Simulation summary

* tetragonal SrMg2Cd2 [I4/mmm]: r²SCAN+rVV10 crystal density 4.46 g/cm^3, decomposition energy ΔEd (compound minus competing phases) 17 meV per atom, cohesive energy Ec 1.86 eV per atom, DOS at EF 0.54 per eV per atom
* tetragonal BaAu2O4 [I4_1/a]: r²SCAN+rVV10 crystal density 9.35 g/cm^3, decomposition energy ΔEd (compound minus competing phases) -221 meV per atom, cohesive energy Ec 4.29 eV per atom
* rhombohedral ScCl3 (scandium chloride) [R-3]: r²SCAN+rVV10 crystal density 2.46 g/cm^3, decomposition energy ΔEd (compound minus competing phases) -741 meV per atom, cohesive energy Ec 4.55 eV per atom [expt.: density = 2.39 g/cm³ (rhombohedral, 298 K, X-ray density), cohesive energy = 4.45 eV per atom (heats of formation)]
* rhombohedral K3PtH6 [R-3m]: r²SCAN crystal density 2.99 g/cm^3, cohesive energy Ec 2.55 eV per atom, DOS at EF 0.014 per eV per atom
* rhombohedral BaSbO3 [R-3]: r²SCAN crystal density 6.68 g/cm^3, decomposition energy ΔEd (compound minus competing phases) 69 meV per atom, cohesive energy Ec 4.82 eV per atom
* orthorhombic LuAlGeO5 [Pbam]: r²SCAN crystal density 7.14 g/cm^3, decomposition energy ΔEd (compound minus competing phases) 12 meV per atom, cohesive energy Ec 6.23 eV per atom
* TlNbTeO5 [Cc]: r²SCAN+rVV10 crystal density 6.61 g/cm^3, decomposition energy ΔEd (compound minus competing phases) 23 meV per atom, cohesive energy Ec 5.11 eV per atom
* rhombohedral Li3Pt2Sb2 [R-3m], no spin: r²SCAN crystal density 8.86 g/cm^3, cohesive energy Ec 3.74 eV per atom, DOS at EF 0.158 per eV per atom
* hexagonal WMoSe4 [P-6m2]: r²SCAN+D4 crystal density 7.30 g/cm^3, decomposition energy ΔEd (compound minus competing phases) 24 meV per atom
* orthorhombic TlBiSiTe4 [I222]: r²SCAN crystal density 5.96 g/cm^3, decomposition energy ΔEd (compound minus competing phases) 78 meV per atom, cohesive energy Ec 2.77 eV per atom
* Al2BP2O8(PO4) [I-4]: r²SCAN crystal density 2.46 g/cm^3, decomposition energy ΔEd (compound minus competing phases) 33 meV per atom, cohesive energy Ec 5.90 eV per atom
* rhombohedral SrNi12B6 [R-3m]: r²SCAN crystal density 7.39 g/cm^3, decomposition energy ΔEd (compound minus competing phases) -55 meV per atom, cohesive energy Ec 5.34 eV per atom, DOS at EF 0.47 per eV per atom
* monoclinic Li2CeI2Cl4 [C2/m]: r²SCAN+rVV10 crystal density 3.47 g/cm^3, decomposition energy ΔEd (compound minus competing phases) 107 meV per atom, cohesive energy Ec 3.65 eV per atom
* monoclinic Lu(SeO3)F [P2_1/c]: r²SCAN+rVV10 crystal density 7.00 g/cm^3, decomposition energy ΔEd (compound minus competing phases) -5 meV per atom, cohesive energy Ec 5.38 eV per atom
* SrTa2O6 [P4/mmm]: r²SCAN crystal density 7.35 g/cm^3, cohesive energy Ec 7.13 eV per atom
* monoclinic CdAlS2 [C2/m]: r²SCAN+D4 crystal density 3.45 g/cm^3
* CsKTeS2 [Cmc21]: r²SCAN+rVV10 crystal density 3.73 g/cm^3, cohesive energy Ec 3.08 eV per atom
* half-Heusler ScPtBi: r²SCAN+rVV10 crystal density 11.06 g/cm^3, decomposition energy ΔEd (compound minus competing phases) -156 meV per atom, cohesive energy Ec 5.34 eV per atom, DOS at EF 0.01 per eV per atom
* alpha-cristobalite GeO2 [P41212]: r²SCAN crystal density 3.94 g/cm^3, decomposition energy ΔEd (compound minus competing phases) 72 meV per atom, cohesive energy Ec 4.93 eV per atom [expt.: GeO2 (phase not stated): density = 4.228 g/cm³ (298 K); GeO2 (tetragonal, P42/mnm): cohesive energy = 4.9919 eV per atom (0 K)]
* tetragonal RuBe3 [I4/mmm]: r²SCAN crystal density 5.63 g/cm^3, decomposition energy ΔEd (compound minus competing phases) 64 meV per atom, cohesive energy Ec 4.76 eV per atom, DOS at EF 0.22 per eV per atom
* triclinic MnFeO3 [P-1]: r²SCAN+U crystal density 5.17 g/cm^3, decomposition energy ΔEd (compound minus competing phases) 20 meV per atom [expt.: MnFeO3 (bixbyite, Ia-3): density = 4.945 g/cm³]
* cubic antimony trioxide: r²SCAN+rVV10 crystal density 5.67 g/cm^3, cohesive energy Ec 4.27 eV per atom [expt.: density = 5.5 g/cm³ (senarmontite, 298 K); Sb2O3 (phase not stated): cohesive energy = 4.14 eV per atom (heats of formation)]
* La4BC4N [Pm]: GGA-PBE crystal density 6.24 g/cm^3, decomposition energy ΔEd (compound minus competing phases) 59 meV per atom, cohesive energy Ec 6.39 eV per atom, DOS at EF 0.39 per eV per atom
* tetragonal MgAgGe [P4/nmm]: GGA-PBEsol crystal density 6.08 g/cm^3, DOS at EF 0.30 per eV per atom
* rhombohedral Hf2MoB6 [R-3m]: r²SCAN crystal density 10.09 g/cm^3, decomposition energy ΔEd (compound minus competing phases) 68 meV per atom, cohesive energy Ec 6.96 eV per atom, DOS at EF 0.27 per eV per atom
* tetragonal BeSn(PO4)2 [P-4]: r²SCAN+rVV10 crystal density 3.21 g/cm^3, decomposition energy ΔEd (compound minus competing phases) 144 meV per atom, cohesive energy Ec 5.38 eV per atom
* orthorhombic AlSCl [Pnma]: r²SCAN+rVV10 crystal density 2.16 g/cm^3, decomposition energy ΔEd (compound minus competing phases) 30 meV per atom, cohesive energy Ec 4.21 eV per atom [expt.: AlSCl (orthorhombic): density = 1.87 g/cm³]
* cubic Li2PtSn [F-43m]: GGA-PBEsol crystal density 8.81 g/cm^3, DOS at EF 0.33 per eV per atom
* delafossite AgCrO2 [R-3m]: r²SCAN+U+rVV10 crystal density 6.74 g/cm^3, decomposition energy ΔEd (compound minus competing phases) -80 meV per atom [expt.: density = 6850 kg/m³]
* tetragonal Ta2Te [P4/nmm]: optB86b-vdW crystal density 12.58 g/cm^3, decomposition energy ΔEd (compound minus competing phases) -5 meV per atom, DOS at EF 0.81 per eV per atom
* PdPtCu2 [P-6m2]: GGA-PBEsol crystal density 13.39 g/cm^3, DOS at EF 0.43 per eV per atom
* ThCuPO [R-3m]: r²SCAN crystal density 8.47 g/cm^3, decomposition energy ΔEd (compound minus competing phases) 108 meV per atom, cohesive energy Ec 6.09 eV per atom